| formula | space group | system | theory | remark | result |
|---|---|---|---|---|---|
| Ag3Cu2 | R-3m | neutral Cu vacancy, 35-atom cell, Ag-rich | DFT (PBEsol) | - | defect formation energy 1.26 eV |
| L12 Cu3Pd | Pm-3m | Ag-for-Pd substitution, substituted fraction x = 1/8 | HSE06 hybrid DFT | - | density of states within about 0.4 eV of the Fermi level 0.214 states/eV per atom |
| CuIr3Y4 | P4/mmm | - | DFT (PBEsol) | - | volume 19.6 Å³ per atom |
| InGa3P2Sb2 | P-4m2 | - | PBE0-1/3 | - | calculated widest gap near the Fermi level 1.938 eV; calculated gap between filled and empty levels 1.938 eV |
| Au2Pd6Zr | C2/m | neutral vacancy on the Pd sublattice (next to 3 Au and 9 Pd), relative to the pure elements, supercell of 36 atoms | DFT (PBEsol) | - | defect formation energy 1.55 eV |
| Sc2MgN | P6_3/mmc | (10-10) face, slab thickness = 13.9 Å | HSE06 hybrid DFT | - | calculated band gap 0.00 eV |
| Ga3InTe2S2 | Cm | - | r2SCAN+D3(BJ) | - | calculated band gap 0.30 eV |
| Pt3TaSe6Te2 | P3m1 | neutral vacancy on the Se sublattice (site 1 of 6), 36-atom supercell | DFT-LDA | - | density of states within about 0.4 eV of the Fermi level 0.352 states/eV per atom |
| PdV7 | Im-3m | - | DFT (PBEsol) | - | calculated band gap 0.00 eV |
| InB5P3As3 | Cm | Si-for-As substitution (next to 3 B and 1 In), substituted fraction x = 1/9 | r2SCAN meta-GGA | - | density of states within about 0.4 eV of the Fermi level 0.038 states/eV per atom |
| Mn2Fe2PtNi | Amm2 | - | DFT (PBEsol) | doubtful | lattice constant a 3.571 Å; lattice constant b 3.579 Å; lattice constant c 10.76 Å; density 11.47 g/cm³; mean distance to the nearest neighbour 2.463 Å; mean distance from Pt to its 12 nearest neighbours 2.558 Å |
| Zr5Sc3N8 | R-3m | neutral vacancy on the Zr sublattice (site 2 of 3), 32-atom supercell | r2SCAN meta-GGA | - | density of states within about 0.4 eV of the Fermi level 0.211 states/eV per atom |
| ZrGeO4 (zirconium germanate) | I4_1/amd | (110) face, slab thickness = 9.5 Å | AM05 | - | electron affinity 3.80 eV |
| Hg2CdS3 | Cc | Br-for-S substitution (site 3 of 3), substituted fraction x = 1/18 | r2SCAN meta-GGA | - | calculated widest gap near the Fermi level 0.355 eV; calculated gap between filled and empty levels 0.000 eV |
| In2NbTa2Se6 | R32 | (10-11) face, slab thickness = 5.1 Å | MACE-MPA-0 (machine-learned potential) | - | surface energy 0.56 J/m² |
| Mo2WS6 | Cm | sheet, 1L nanosheet | DFT-LDA | - | hole mass (harmonic mean over directions) 0.445 m_e |